First-principles data

At the ωB97M-V//ωB97X-D3(BJ) level, gaseous CF2=CH⁺ (triplet, cation of: 2,2-difluorovinyl radical) (remark: a ground state's spin is unsure) shows a singlet–triplet electronic energy gap (E$_S$ − E$_T$) of 0.14 eV. At the r2SCAN-D4//ωB97X-D3(BJ) level, gaseous Ru(C2H4) (name: (ethylene)ruthenium) (remark: the singlet is spin-contaminated, so the true gap is probably about twice this) shows a singlet–triplet electronic energy gap (E$_S$ − E$_T$) of 0.38 eV. According to r2SCAN-D4//ωB97X-D3(BJ), gaseous IrClBr⁻ (triplet, anion of: bromochloroiridium) (remark: the singlet is spin-contaminated, so the true gap is probably about twice this) has a singlet–triplet electronic energy gap (E$_S$ − E$_T$) of 0.43 eV. At the r2SCAN-D4//ωB97X-D3(BJ) level, gaseous TiCp(NH2)2⁻ (triplet, anion of: diamido(cyclopentadienyl)titanium) (remark: the singlet is spin-contaminated, so the true gap may differ much) shows a singlet–triplet electronic energy gap (E$_S$ − E$_T$) of 0.18 eV. At the r2SCAN-D4//ωB97X-D3(BJ) level, gaseous MoMe(CO)2⁺ (triplet, cation of: dicarbonyl(methyl)molybdenum) (remark: the singlet is spin-contaminated, so the true gap is probably about twice this) shows a singlet–triplet electronic energy gap (E$_S$ − E$_T$) of 0.29 eV. At the PBE0-D3(BJ)//ωB97X-D3(BJ) level, gaseous WSCl3⁻ (triplet, anion of: trichlorosulfidotungsten) (remark: the singlet is spin-contaminated, so the true gap is probably about twice this) shows a singlet–triplet electronic energy gap (E$_S$ − E$_T$) of 0.27 eV. At the B2GP-PLYP-D3(BJ)//ωB97X-D3(BJ) level, gaseous CoI(CO)3 (name: tricarbonyliodocobalt) (remark: a ground state's spin is unsure) shows a singlet–triplet electronic energy gap (E$_S$ − E$_T$) of -0.24 eV. According to ωB97M-V//ωB97X-D3(BJ), gaseous Sn(OMe)⁻ (triplet, anion of: methoxotin) (remark: the singlet is spin-contaminated, so the true gap is probably about twice this) has a singlet–triplet electronic energy gap (E$_S$ − E$_T$) of 0.16 eV. At the ωB97M-V//ωB97X-D3(BJ) level, gaseous TiH2 (name: titanium dihydride) (remark: the singlet is spin-contaminated, so the true gap is probably about twice this) shows a singlet–triplet electronic energy gap (E$_S$ − E$_T$) of 0.36 eV. At the ωB97M-V//ωB97X-D3(BJ) level, gaseous TiCp(NMe2) (name: (cyclopentadienyl)(dimethylamido)titanium) (remark: the singlet is spin-contaminated, so the true gap is probably about twice this) shows a singlet–triplet electronic energy gap (E$_S$ − E$_T$) of 0.29 eV. At the r2SCAN-D4//ωB97X-D3(BJ) level, gaseous MoCp2 (name: bis(cyclopentadienyl)molybdenum) (remark: the singlet is spin-contaminated, so the true gap is probably about twice this) shows a singlet–triplet electronic energy gap (E$_S$ − E$_T$) of 0.25 eV. At the ωB97M-V//ωB97X-D3(BJ) level, gaseous MoCp(CO)⁺ (triplet, cation of: carbonyl(cyclopentadienyl)molybdenum) (remark: the singlet is spin-contaminated, so the true gap is probably about twice this) shows a singlet–triplet electronic energy gap (E$_S$ − E$_T$) of 0.20 eV.